Formula	Space group	Method	Bare plasma frequency ω_pl [eV]	Root mean square (RMS) electron velocity on the Fermi surface [×10⁵ m/s]	Resistivity–mean free path product (ρλ) [×10⁻¹⁶ Ω m²]	Lowest free-carrier plasma energy [eV]	Maximum plasma frequency [eV]	Figure of merit ρλ along the optimal transport axis [×10⁻¹⁶ Ω m²]
Mo2IrPt	#25	DFT (r2SCAN)	5.76	6.14	9.28	4.62	6.66	7.02
MgHf2Rh2	P4/mbm	DFT (r2SCAN)	3.80	4.27	15.6	3.01	4.14	13.5
Sc6Zr2O	#12	DFT (r2SCAN)	2.02	1.70	23.8	1.16	2.98	12.2
BaCu5P3	#63	DFT (r2SCAN)	3.35	4.31	20.2	2.14	4.24	12.8
Ta2MoZn	P4/mmm	DFT (r2SCAN)	3.58	5.21	20.8	3.55	3.63	20.4
FeRhAu	#63	DFT (r2SCAN)	4.93	5.44	13.8	4.64	5.24	12.6
CrFe4Co	#123	DFT (r2SCAN)	4.09	3.29	10.9	3.49	4.36	9.43
Y2Pt3AgSi4	#115	DFT (r2SCAN)	5.17	7.32	13.7	4.02	5.65	11.6